First-principles data

At the PW91 level, Sr2ZrTiO6 (No. 123) (remark: doubtful: it includes the strain energy of another functional's geometry) shows a formation energy of -3.4 eV/atom. According to PBE, Nb6PtAl (No. 200) has a formation energy of -0.3 eV/atom. According to optB86b-vdW, Ba3BPO3 (No. 194) (remark: doubtful: it includes the strain energy of another functional's geometry) has a formation energy of -2.4 eV/atom. According to PBEsol, InGa2BP4 (No. 156) (P3m1 ordering, 10% unlike pairs) (remark: doubtful: it includes the strain energy of another functional's geometry) has a formation energy of -0.1 eV/atom. According to PET-MAD-S 1.6 (machine-learned potential), CsRbGe2Br6 (Pm) has a formation energy of -1.3 eV/atom. At the PBE+D3(BJ) level, Zn3SSeTe (P3m1) (remark: doubtful: it includes the strain energy of another functional's geometry) shows a formation energy of -0.6 eV/atom. According to PET-MAD-S 1.6 (machine-learned potential), LiPdGaH6 (No. 163) has a formation energy of 0.1 eV/atom. According to r2SCAN, MoRu (No. 187) (remark: doubtful: it includes the strain energy of another functional's geometry) has a formation energy of 0.1 eV/atom. According to PBE, BaPtSb (No. 187) has a formation energy of -1.0 eV/atom. According to r2SCAN, ordered Mg0.25Hg0.75O (No. 156) has a formation energy of -0.8 eV/atom. According to SevenNet-l3i5 (machine-learned potential), AlTaO4 (No. 30) has a formation energy of -2.9 eV/atom. According to LDA, NaBS2 (No. 26) has a formation energy of -0.7 eV/atom. According to r2SCAN, YInP2 (No. 123) has a formation energy of -0.9 eV/atom. At the PET-OMAD-S (machine-learned potential) level, In2CS (No. 156) shows a formation energy of 0.3 eV/atom. At the LDA level, SnCd4S4Se (I-4m2) shows a formation energy of -0.5 eV/atom. According to LDA, Sc5InN6 (C2/m) (remark: doubtful: it includes the strain energy of another functional's geometry) has a formation energy of -2.0 eV/atom. According to PET-OMat-S (machine-learned potential), Pt3Mg3ZnSn (No. 25) has a formation energy of -0.4 eV/atom. At the MS2 level, MgAg2SnSe4 (No. 12) (remark: doubtful: it includes the strain energy of another functional's geometry) shows a formation energy of -0.4 eV/atom. According to SevenNet-0 (machine-learned potential), Sr2BiNbO6 (Amm2) has a formation energy of -2.4 eV/atom. At the LDA level, ordered W0.5Mo0.5Se2 (No. 164) (remark: doubtful: it includes the strain energy of another functional's geometry) shows a formation energy of -0.7 eV/atom. According to LAK, H3AlS3 (No. 19) (remark: doubtful: it includes the strain energy of another functional's geometry) has a formation energy of -0.5 eV/atom. According to PBE, La3Au (No. 194) (remark: doubtful: it includes the strain energy of another functional's geometry) has a formation energy of -0.2 eV/atom. According to PBE, ilmenite AgSbO3 (R-3) (remark: doubtful) has a formation energy of -0.9 eV/atom. At the r2SCAN level, In3PAs2 (No. 5) (C2 ordering, 56% unlike pairs) shows a formation energy of -0.4 eV/atom.